{"formula": "hydrogenated amorphous carbon (a-C:H) with 36% H (modelled as C96H54)", "case": "reaction C-C + HBr → C-Br + H-C of one molecule with one C-C bond, at one 1.58 Å bond picked for a low transition state, with the attacked C bonded to 1 H and 2 C, and the leaving C to 4 C at angles of 91°, 113° and 133° to the bond", "xc": "PBE0-D3(BJ) on r2SCAN+rVV10 geometries", "remark": "the glass is a bond-switching model", "calculated zone-centre energy gap of the cell prior to the molecule's arrival [eV]": 3.67, "calculated reactant-state energy gap of the cell at the Gamma point (molecule alongside) [eV]": 3.68}
{"formula": "Si2N2O with an amorphous structure", "case": "reaction Si-N + H2S → Si-SH + H-N of one molecule with one Si-N bond, one site selected as typical, initial bond length 1.73 Å, attacked Si linked to 1 O and 3 N, leaving-group N to 3 Si at 108° and 111° to the bond being broken", "xc": "r2SCAN+rVV10", "remark": "a learned potential made the glass", "calculated zone-centre energy gap of the cell prior to the molecule's arrival [eV]": 4.11, "calculated reactant-state energy gap of the cell at the Gamma point (molecule alongside) [eV]": 4.00}
{"formula": "amorphous LaAlO3", "case": "reaction La-O + HCl → La-Cl + H-O of one molecule with one La-O bond, at one 2.6 Å bond picked for a low product, with the attacked La bonded to 7 O, and the leaving O to 4 La at angles of 97°, 113° and 126° to the bond", "xc": "PBE0-D3(BJ) on r2SCAN+rVV10 geometries", "remark": "a learned potential made the glass; the molecule falls apart with no barrier", "calculated cell bandgap at the Γ point after the reaction [eV]": 6.23}
{"formula": "amorphous InGaZnO4", "case": "reaction In-O + H2S → In-SH + H-O of one molecule with one In-O bond, at one 2.07 Å bond picked for a low transition state and for a low product, with the attacked In bonded to 5 O, and the leaving O to 1 Zn, 2 Ga and 1 In at angles of 93°, 117° and 129° to the bond", "xc": "PBE0-D3(BJ) on r2SCAN+rVV10 geometries", "remark": "a learned potential made the glass", "calculated zone-centre energy gap of the cell prior to the molecule's arrival [eV]": 3.34}
{"formula": "amorphous SiO2 with one OH group to six Si (modelled as Si36O75H6)", "case": "reaction Si-OH + CH3OH → Si-OCH3 + H2O of one molecule with one Si-OH bond, at one 1.62 Å bond picked for a low product, with the attacked Si bonded to 4 O, and the leaving O to 1 H and 1 Si at an angle of 115° to the bond", "xc": "r2SCAN+rVV10", "remark": "the glass is a bond-switching model", "calculated zone-centre energy gap of the cell prior to the molecule's arrival [eV]": 6.28, "calculated reactant-state energy gap of the cell at the Gamma point (molecule alongside) [eV]": 5.54, "calculated supercell bandgap at the Γ point in the transition state [eV]": 5.11, "calculated cell bandgap at the Γ point after the reaction [eV]": 5.68}
{"formula": "Nb2O5 with an amorphous structure", "case": "reaction Nb-O + HCl → Nb-Cl + H-O of one molecule with one Nb-O bond, one site picked for a low-lying product, d(Nb–O) = 1.87 Å, ∠Nb–O–Nb = 111°, attacked Nb bound to 5 O, leaving O to 2 Nb", "xc": "PBE0-D3(BJ) on r2SCAN+rVV10 geometries", "remark": "a learned potential made the glass", "calculated zone-centre energy gap of the cell prior to the molecule's arrival [eV]": 4.87}
{"formula": "densified a-SiO2", "case": "reaction Si-O + NH3 → Si-NH2 + H-O of one molecule with one Si-O bond, single reaction site picked for a low TS: breaking bond 1.65 Å, first shell of attacked Si 4 O, first shell of leaving O 2 Si, angle at leaving atom 123°", "xc": "PBE0-D3(BJ) on r2SCAN+rVV10 geometries", "remark": "the glass is a bond-switching model", "calculated zone-centre energy gap of the cell prior to the molecule's arrival [eV]": 8.34, "calculated reactant-state energy gap of the cell at the Gamma point (molecule alongside) [eV]": 7.58, "calculated supercell bandgap at the Γ point in the transition state [eV]": 7.11, "calculated cell bandgap at the Γ point after the reaction [eV]": 7.54}
{"formula": "OSG (SiCOH) with one methyl group per Si atom (modeled as Si22C22O33H66)", "case": "reaction Si-CH3 + H2S → Si-SH + CH4 of one molecule with one Si-CH3 bond, at one typical 1.84 Å bond, attacked Si bonded to O at 1.63, 1.63, 1.63 Å and C at 1.84 Å, leaving C bonded to 3 H and 1 Si at 111°, 111° and 111° to the bond", "xc": "PBE0-D3(BJ) on r2SCAN+rVV10 geometries", "remark": "the glass is a bond-switching model", "calculated zone-centre energy gap of the cell prior to the molecule's arrival [eV]": 7.65, "calculated reactant-state energy gap of the cell at the Gamma point (molecule alongside) [eV]": 6.74, "calculated supercell bandgap at the Γ point in the transition state [eV]": 5.89, "calculated cell bandgap at the Γ point after the reaction [eV]": 6.76}
{"formula": "GeSe2 with an amorphous structure", "case": "reaction Se-Se + HBr → Se-Br + H-Se of one molecule with one Se-Se bond, at one 2.36 Å bond picked as typical, with the attacked Se bonded to 1 Ge and 1 Se, and the leaving Se to 1 Se and 1 Ge at an angle of 101° to the bond", "xc": "r2SCAN+rVV10", "remark": "a learned potential made the glass", "calculated zone-centre energy gap of the cell prior to the molecule's arrival [eV]": 1.17, "calculated reactant-state energy gap of the cell at the Gamma point (molecule alongside) [eV]": 1.16, "calculated supercell bandgap at the Γ point in the transition state [eV]": 0.84, "calculated cell bandgap at the Γ point after the reaction [eV]": 1.17}
{"formula": "Ta3N5 with an amorphous structure", "case": "reaction Ta-N + HCl → Ta-Cl + H-N of one molecule with one Ta-N bond, single representative site, r(Ta–N) = 2.12 Å, 6 N on the attacked Ta, 4 Ta on the leaving N, angles to the bond 88°/99°/171°", "xc": "r2SCAN+rVV10", "remark": "a learned potential made the glass", "calculated zone-centre energy gap of the cell prior to the molecule's arrival [eV]": 1.62}
{"formula": "ZnSnO3 with an amorphous structure", "case": "reaction Sn-O + HF → Sn-F + H-O of one molecule with one Sn-O bond, at a 1.96 Å scissile bond chosen as representative, where the attacked tin has 5 O ligands and the leaving oxygen binds 1 Sn and 2 Zn at 110° and 112° to the bond", "xc": "PBE0-D3(BJ) on r2SCAN+rVV10 geometries", "remark": "a learned potential made the glass", "calculated zone-centre energy gap of the cell prior to the molecule's arrival [eV]": 3.13}
{"formula": "Al2SiO5 with an amorphous structure", "case": "reaction Al-O + HCl → Al-Cl + H-O of one molecule with one Al-O bond, a single typical 1.91 Å bond between the attacked Al (bound to 6 O) and the leaving O (bound to 3 Al, angles to the bond 95° and 164°)", "xc": "PBE0-D3(BJ) on r2SCAN+rVV10 geometries", "remark": "a learned potential made the glass; the molecule falls apart with no barrier", "calculated cell bandgap at the Γ point after the reaction [eV]": 6.64}
{"formula": "SrTiO3 with an amorphous structure", "case": "reaction Ti-O + HF → Ti-F + H-O of one molecule with one Ti-O bond, single representative site, bond length 1.78 Å, nearest neighbors 4 O for the attacked Ti and 1 Ti and 3 Sr for the leaving O, whose other bonds lie at 99°, 108° and 133° to the breaking bond", "xc": "PBE0-D3(BJ) on r2SCAN+rVV10 geometries", "remark": "a learned potential made the glass", "calculated zone-centre energy gap of the cell prior to the molecule's arrival [eV]": 5.25}
{"formula": "Sc2O3 with an amorphous structure", "case": "reaction Sc-O + HF → Sc-F + H-O of one molecule with one Sc-O bond, one site picked for a low TS, d(Sc–O) = 2.06 Å, CN(attacked Sc) = 6 O, CN(leaving O) = 4 Sc, ∠Sc–O–Sc = 98°, 103°, 145° to the bond", "xc": "PBE0-D3(BJ) on r2SCAN+rVV10 geometries", "remark": "a learned potential made the glass", "calculated zone-centre energy gap of the cell prior to the molecule's arrival [eV]": 5.94}
{"formula": "hydrogenated amorphous silicon carbide (SiC:H) with 42% H (modelled as Si40C44H60)", "case": "reaction Si-C + H2S → Si-SH + H-C of one molecule with one Si-C bond, at one 1.9 Å bond picked for a low transition state, with the attacked Si bonded to 4 C, and the leaving C to 4 Si at angles of 84°, 104° and 136° to the bond", "xc": "PBE0-D3(BJ) on r2SCAN+rVV10 geometries", "remark": "the glass is a bond-switching model", "calculated zone-centre energy gap of the cell prior to the molecule's arrival [eV]": 4.57, "calculated reactant-state energy gap of the cell at the Gamma point (molecule alongside) [eV]": 4.58, "calculated supercell bandgap at the Γ point in the transition state [eV]": 4.10, "calculated cell bandgap at the Γ point after the reaction [eV]": 4.58}